Simulation summary

According to r2SCAN+U, CoCuF6Fe in P4_2nm, tetragonal has a local magnetic moment on Cu of 0.69 μ_B, a local magnetic moment on Co of -2.60 μ_B and a local magnetic moment on Fe of 3.55 μ_B. At the r²SCAN level, Mo5Mn in Cmmm shows a local magnetic moment on Mn of 3.17 μ_B. At the r2SCAN+rVV10 level, Br6PuSrTl in P-31c, trigonal shows a local magnetic moment on Pu of 4.80 μ_B. At the r2SCAN+U level, F12K2NiRh3 in R-3m, rhombohedral shows a local magnetic moment on Ni of 1.74 μ_B and a local magnetic moment on Rh of -0.24 μ_B. According to r2SCAN+U, Sr2NiCoO6 in I4/mmm has a local magnetic moment on Ni of 1.11 μ_B and a local magnetic moment on Co of 2.35 μ_B. According to r²SCAN, Mg3Sc2 in R-3m, rhombohedral has a local magnetic moment on Sc of 0.27 μ_B. At the r²SCAN level, Cr2Na3NpSe6 in C2/m, monoclinic shows a local magnetic moment on Cr of 3.10 μ_B and a local magnetic moment on Np of 3.59 μ_B. According to r²SCAN, O8PuTlV2 in C2/m, monoclinic has a local magnetic moment on Pu of 2.71 μ_B.